Computed values

Task: estimate the RPBE//rev-vdW-DF2 result for the surface reaction SiHCl3* → SiHCl2* + Cl* on the Si-terminated IrSi(011) surface (axes b < a < c) (remark: the path may rise further; only an estimate, as no saddle converged; the reactant is unbound in this method, so this means little).
Answer: activation barrier relative to the adsorbed reactant 0.17 eV

Q: What does r2SCAN+rVV10 give for a free-standing α-Al2O3(10-10) thin film (corundum, R-3c, 12 cation layers) (top and bottom surfaces each with 6 HF added per 62 Å², Miller indices of the 4.8 × 4.8 × 13.0 Å cell) (remark: not checked against measurements)?
A: The mean nearest-neighbor cation–anion distance in cation layer 1 from the surface (two-face average) is 1.847 Å, the mean nearest-neighbor cation–anion distance in cation layer 2 from the surface (two-face average) is 1.883 Å, the mean nearest-neighbor cation–anion distance in cation layer 3 from the surface (two-face average) is 1.900 Å, the mean nearest-neighbor cation–anion distance in cation layer 4 from the surface (two-face average) is 1.899 Å, the mean nearest-neighbor cation–anion distance in cation layer 5 from the surface (two-face average) is 1.899 Å and the mean nearest-neighbor cation–anion distance in cation layer 6 from the surface (two-face average) is 1.898 Å.

Q: What does r2SCAN with semicore states give for an O atom (bonded to 1 In, 1 Ga and 2 Zn at 1.80 to 2.29 Å) in InGaZnO4 in a low-density amorphous state at 5.53 g/cm³ (no defects, quench #1) (remark: such values missed their lab check; a learned potential made the glass; the sign means little, as η is near 1)?
A: The ¹⁷O quadrupole coupling constant (C_Q) is 2.29 MHz.

Q: What does r2SCAN+rVV10 give for the reaction O-[C3H9Si]* + AlMe2(OiPr) → O-AlMe(OiPr)* + [C3H9Si]Me (AlMe2(OiPr) = isopropoxodimethylaluminium) at a full inhibitor layer of (dimethylamino)trimethylsilane (bound by SiMe3(NMe2) + H* → SiC3H9* + C2H7N; 2.8 per nm²) on amorphous SiO2 with 4.1×10¹⁴ OH/cm² (1.45 nm² supercell) (remark: one patch of a glass that a learned potential made; the slab has a lower form)?
A: The reacting Si···C separation at the transition state is 2.52 Å, the reacting Al···O separation at the transition state is 1.88 Å, the reacting Si···O separation at the transition state is 2.10 Å and the reacting Al···C separation at the transition state is 2.03 Å.

Task: estimate the rev-vdW-DF2 result for the elementary step CH3C(CH)C(CH2)CH3* + O* → CH3C(CH)C(CH)CH3* + OH* on Ru(10-11) (remark: not checked against measurements).
Answer: reaction energy for separately adsorbed reactants and products 0.03 eV

Q: What does HSE06 on r2SCAN geometries give for an In atom (bonded to 5 O at 2.07 to 2.31 Å) in In-Ga-Zn oxide (amorphous, 2:1:1 metal atomic ratio) (no defects, quench #2) (remark: such values missed their lab check, which had only other elements; a learned potential made the glass)?
A: The ¹¹⁵In quadrupole coupling C_Q (eQV_zz/h) is 223 MHz.

Task: estimate the r2SCAN+rVV10 result for free-standing monolayer h-BN with a four-atom hole (one N and its three neighbours) whose 6 rim atoms are O-substituted, plus one adsorbed Ti atom (at the highest point of the minimum-energy path through the sheet).
Answer: E_def of the sheet 0.45 eV

Q: What does r²SCAN give for substitutional Cd on the Hf site (CdHf) in o-HfO2 (Pca21)?
A: The nearest-neighbour distance dNN of Cd (neighbour: O), charge 0 is 2.13 Å, the Cd off-site displacement, q = 0 is 0.07 Å, the nearest-neighbour distance dNN of Cd (neighbour: O), charge -1 is 2.13 Å and the Cd off-site displacement, q = -1 is 0.05 Å.

Q: What does PBEsol give for randomly distributed O interstitials in AlRu (Pm-3m) (concentration of 2.8 per 100 host sites)?
A: The root-mean-square displacement of atoms from their ideal lattice positions is 0.09 Å, the largest principal strain against the perfect crystal at equal volume (in any cell, uncertain by up to 2 points) is 0.5 %, the average number of aluminum atoms coordinating an interstitial is 2 and the average number of ruthenium atoms coordinating an interstitial is 4.

Q: What does r2SCAN+rVV10 give for a neutral Ge atom on Si's site in hydrogen-terminated Si(001)-2×1 surface, in-plane strain −1.5% (positive = tensile) (2.29 nm² surface cell) (remark: this method missed its lab check)?
A: The energy change on moving the atom from the ninth layer to the top layer is 0.08 eV, the segregation energy from layer 9 to layer 2, negative if favorable is -0.02 eV, the segregation energy from the ninth to the third atomic layer (between the dimer rows), negative if favourable is -0.02 eV, the ΔE_seg (L9 → L3, sub-dimer-row site), <0 favourable is 0.02 eV, the energy change on moving the atom from the ninth to the fourth layer, between dimer rows is -0.03 eV and the segregation energy from the ninth to the fourth atomic layer (under a dimer row), negative if favourable is 0.03 eV.

Q: What does PBEsol give for a rutile-type TiO2–SiO2 superlattice with (110) interfaces (2 and 1 cation planes in turn, stress-free, space group Cmmm, the ideal rutile cell's axes a ≤ b, single domain at 0 K and fixed strain) (remark: the same calculation in r2SCAN+rVV10 missed its lab check; functionals give different space groups; undoped rutile TiO2 comes out much too soft)?
A: The out-of-plane εr between E = ±1 MV/cm is 36.6, the induced polarization P_ind (1 MV/cm, E ⊥ layers) is 3.15 μC/cm2 and the stored energy density ∫E dP from 0 to 1 MV/cm normal to the layers is 1.58 J/cm³.

Q: What does r2SCAN ΔSCF give for substitutional Se on the S site (SeS) in 2H-WS2 (P63/mmc) (2H polytype, at the measured lattice, charge 0, atom: W with 5 S at 2.40 Å and 1 Se at 2.52 Å, 2.5 Å from the defect) (remark: such values missed their lab check, which had only other elements)?
A: The ΔEB(W 4f) relative to the perfect crystal is -0.07 eV, the initial-state term of ΔEB(W 4f) (defective minus perfect crystal) is -0.06 eV and the screening contribution to the W 4f binding-energy shift with respect to the pristine crystal is -0.01 eV.